DFT results

Calculations on lanthanum iron gallium oxide (La2FeGaO6) [#14] with r²SCAN+U yield a formation energy from the elements of -2.94 eV atom⁻¹.